Within HISS, an O vacancy with added 2 H near the interface of SiO2 on the polar faces of 4H-SiC (3.1 Å into the amorphous SiO2 from interface 1, the Si face, (0001), of 4H-SiC against SiO2) (remark: one site in one model; one charge is only metastable; the passivant doesn't stay bonded at the defect; the same calculation in HSE06 missed its lab check) is found to have a transition level above valence band of 4H-SiC (+4/+2) of -1.02 eV and a transition level above valence band of 4H-SiC (+3/+2) of -2.52 eV.